First-principles data

Cu2O(100) with 5.6 bridging OH per nm² (a model of copper's native oxide), carrying the product of O-H* + Ru(PhEt)(Et-chd) → O-Ru(PhEt)(Et-chd·H)*, reaction Ru(PhEt)(Et-chd·H)* + H2 → Ru(Et-chd·H)(H2)* + PhEt, 1.43 nm² cell, gas at 10 Pa
functional: transition-state theory on r2SCAN+rVV10
remark: not checked against measurements; a lower path may exist; from a constrained structure, not a true saddle; with estimated vibrations
log10 of the net rate per site in s⁻¹, ignoring competing reactions (150 °C): -6.8
log10 of the net rate per site in s⁻¹, ignoring competing reactions (250 °C): -4.7
log10 of the net rate per site in s⁻¹, ignoring competing reactions (350 °C): -3.3
log10 of the net rate per site in s⁻¹, ignoring competing reactions (450 °C): -2.3

clean TiN(100) surface, reaction Ru(EtCp)2 → C14H17Ru* + H* (by C-H scission, on the surface's metal atoms; Ru(EtCp)2 = bis(ethylcyclopentadienyl)ruthenium) at a full inhibitor layer of hexanethiol (bound by HexSH → C6H13S* + ½ H2; 5.6 per nm²), 1.78 nm² cell, gas at 10 Pa
functional: transition-state theory on r2SCAN+rVV10
remark: not checked against measurements; from a constrained structure, not a true saddle; its electronic state is in doubt; the final products' energy is unknown; with estimated vibrations
log10 of the net rate per site in s⁻¹, ignoring competing reactions (150 °C): -77.5
log10 of the net rate per site in s⁻¹, ignoring competing reactions (250 °C): -62.9
log10 of the net rate per site in s⁻¹, ignoring competing reactions (350 °C): -52.9